Computed values

Task: estimate the optB88-vdW result for a neutral germanium interstitial (Ge(i)) in Ru2SrGeP (I4mm) (periodic cell with 25 atoms).
Answer: density of states within about 0.4 eV of the Fermi level 0.362 states/eV per atom

Q: What does r²SCAN give for Ag substituting for Si in HfSiO4 (I41/amd) (1 in 6)?
A: The net spin moment of the cell is 1 μB and the largest spin moment on one atom is 0.307 μB.

Q: What does GGA-PBEsol give for ordered AlAs0.25Sb0.75 (P3m1) (remark: doubtful: the gap is so narrow that the bands may be inverted)?
A: The hole mass (harmonic mean over directions) is 0.210 m_e.

Task: estimate the GGA-PBEsol result for silicon-site lithium (LiSi) in B20 iron monosilicide (sublattice concentration 1/16) (remark: doubtful: the moment doesn't fit the electron count, so bands are partly filled on this k-mesh).
Answer: net spin moment of the cell 3.295 μB and largest spin moment on one atom 0.760 μB

Task: estimate the TM result for a neutral mercury vacancy (VHg) (site 2 of 3) in Hg6S2Se3Te (P-4m2) (24-atom supercell, elemental reference states) (remark: doubtful: it includes the strain energy of another functional's geometry).
Answer: defect formation energy 0.51 eV

Task: estimate the HSE result for barium-site rubidium (RbBa) in RuLaBa2O6 (P-1) (sublattice concentration 1/6) (remark: not the ground state; doubtful: it includes the strain energy of another functional's geometry).
Answer: substitution energy 4.45 eV

Task: estimate the HSE result for zinc-site lithium (LiZn) (5-fold site) in SnZn3Pt4Ca2 (P-4m2) (sublattice concentration 1/12) (remark: doubtful: it includes the strain energy of another functional's geometry).
Answer: substitution energy 0.39 eV

Task: estimate the LDA result for In7GaPAs7 (P1).
Answer: computed gap between filled and empty levels 0.027 eV